First-principles data

| crystal | space group | system | theory | remark | result | experiment |
|---|---|---|---|---|---|---|
| C40 NbSi2 | P6222 | (0001) surface, 11.0 Å film | DFT (r2SCAN) | - | density of states within about 0.2 eV of the Fermi level 0.722 states/eV per atom | - |
| (001) NiS surface | Fm-3m, #225 | 18.6 Å thick | DFT-PBEsol | - | density of states within about 0.2 eV of the Fermi level 0.770 states/eV per atom | - |
| TiPtSi2 | Pmn21 | (100) surface, 8.0 Å film | DFT (r2SCAN) | - | density of states within about 0.2 eV of the Fermi level 0.433 states/eV per atom | - |
| (100) PtCu5 surface | C2/m, #12 | 15.7 Å thick | AM05 | - | density of states within about 0.2 eV of the Fermi level 0.337 states/eV per atom | - |
| ordered ZnSnSe1.5Te1.5 | Cm, #8 | - | PBEsol+D3(BJ) | - | density of states within about 0.2 eV of the Fermi level 0.358 states/eV per atom | - |
| (010) ordered Zr0.5Ti0.5Si2 surface | Amm2, #38 | 3.6 Å thick | DFT-PBEsol | - | density of states within about 0.2 eV of the Fermi level 0.994 states/eV per atom | - |
| TmZn | Pm-3m | (110) surface, 4.9 Å film | DFT (r2SCAN) | - | density of states within about 0.2 eV of the Fermi level 1.696 states/eV per atom; spin polarisation near the Fermi level -66.00 %; largest spin moment on one atom 1.406 μB | - |
| NaHg | Cmcm | (001) surface, 8.0 Å film | DFT-PBE | - | density of states within about 0.2 eV of the Fermi level 0.397 states/eV per atom | - |
| (100) TaWMo surface | I4mm, #107 | 6.4 Å thick | DFT-PBE | - | density of states within about 0.2 eV of the Fermi level 0.794 states/eV per atom | - |
| CoFe | P21/m | - | DFT-PBEsol | - | density of states within about 0.2 eV of the Fermi level 0.884 states/eV per atom; mean Fermi velocity 3.227 10⁵ m/s; spin polarisation near the Fermi level -65.67 %; largest spin moment on one atom 2.655 μB | Fe0.5Co0.5 (alloy): ordered moment = 2.9 μB (for Fe, neutron diffraction) |
| MgAu | - | (110) film, about 9 Å thick, with Y for the outermost Mg | DFT-PBEsol | - | density of states within about 0.2 eV of the Fermi level 0.559 states/eV per atom | - |
| MgCuAl2 | - | (001) film, ~14 Å thick, outermost Al replaced by Ge | DFT-PBE | - | density of states within about 0.2 eV of the Fermi level 0.302 states/eV per atom | - |
| (001) C49 TiSi2 surface | - | 3.6 Å thick | PW91 | - | density of states within about 0.2 eV of the Fermi level 0.712 states/eV per atom | - |
| (100) TiTaGe2Si2 surface | C2, #5 | 8.5 Å thick | WC | - | density of states within about 0.2 eV of the Fermi level 0.551 states/eV per atom | - |
| MoOS | P4/nmm, #129 | sheet, 2 monolayers | DFT-PBE | - | density of states within about 0.2 eV of the Fermi level 0.556 states/eV per atom | - |
| ordered PtCd0.5Zn0.5 | - | (110) film, ~8 Å thick, outermost Cd replaced by In | DFT-PBEsol | - | density of states within about 0.2 eV of the Fermi level 0.489 states/eV per atom | - |
| (100) Zr2Ti2NbN5 surface | C2/m, #12 | 9.1 Å thick | DFT-PBE | - | density of states within about 0.2 eV of the Fermi level 0.559 states/eV per atom | - |
| Zr2NbCN2 | Imm2, #44 | - | optB88-vdW | - | density of states within about 0.2 eV of the Fermi level 0.330 states/eV per atom | - |
| (110) Ta3Ti surface | Fm-3m, #225 | 9.3 Å thick | DFT-PBE | - | density of states within about 0.2 eV of the Fermi level 1.628 states/eV per atom | - |
| HfMoN2 | P-6m2 | (11-20) surface, 7.3 Å film | DFT-PBEsol | - | density of states within about 0.2 eV of the Fermi level 0.560 states/eV per atom | - |
| (010) AgInSn surface | Amm2, #38 | 8.7 Å thick | DFT-PBEsol | doubtful | density of states within about 0.2 eV of the Fermi level 0.338 states/eV per atom | - |
| (100) FeB-type HfSi surface | - | 13.8 Å thick | rVV10 | - | density of states within about 0.2 eV of the Fermi level 0.532 states/eV per atom | - |
| (101) La2Cu2In surface | P4/mbm, #127 | 3.5 Å thick | DFT-PBE | - | density of states within about 0.2 eV of the Fermi level 0.999 states/eV per atom | - |
| (110) ordered RuGe0.5Si0.5 surface | P4/mmm, #123 | 4.2 Å thick | WC | - | density of states within about 0.2 eV of the Fermi level 0.885 states/eV per atom | - |
| (100) WGeSi surface | I4mm, #107 | 6.5 Å thick | DFT-PBE | - | density of states within about 0.2 eV of the Fermi level 0.722 states/eV per atom | - |
| (100) ordered NiGe0.5Si0.5 surface | Pmn21, #31 | 5.1 Å thick | DFT-PBEsol | - | density of states within about 0.2 eV of the Fermi level 0.486 states/eV per atom | - |
| PbCdTe2 | R-3m, #166 | - | DFT-PBEsol | doubtful | density of states within about 0.2 eV of the Fermi level 0.123 states/eV per atom | - |
| (001) TiGeSi surface | C2/c, #15 | 8.7 Å thick | DFT (r2SCAN) | - | density of states within about 0.2 eV of the Fermi level 0.640 states/eV per atom | - |
| (111) NaTl-type LiCd surface | Fd-3m, #227 | 7.6 Å thick | LDA (VWN) | - | density of states within about 0.2 eV of the Fermi level 0.424 states/eV per atom | - |
| SnCd2Te3 | I4/mmm, #139 | - | DFT (LDA) | - | density of states within about 0.2 eV of the Fermi level 0.296 states/eV per atom | - |
| Fe2AsCl | P4mm, #99 | - | DFT-PBEsol | - | density of states within about 0.2 eV of the Fermi level 0.473 states/eV per atom; mean Fermi velocity 3.161 10⁵ m/s; spin polarisation near the Fermi level 26.57 %; largest spin moment on one atom 2.247 μB | - |
| rock-salt LaTe | - | - | PBE+SOC | - | density of states within about 0.2 eV of the Fermi level 0.725 states/eV per atom; mean Fermi velocity 6.102 10⁵ m/s | - |